First-principles data

Crystal & Case & Theory & Remark & Bader atomic charge q(Ta) in the electronic ground state [e] & Final-state partial charge on Ta from Bader analysis, including the charge of the core hole [e] \\
\hline
bare θ-TaN(0001), ending in Ta & surface Ta atom (bonded to 3 N, and to O of the adsorbate; level with the adsorbate-free surface's top heavy atom; one of 3 alike) beside reacted iPrOH (split into C3H7O (on Ta) and H (on Ta)), θ = 1.12 nm⁻² & r2SCAN on r2SCAN+rVV10 geometries & the surface is metastable, as it has a lower form; other products may be lower & 1.02 & 0.40 \\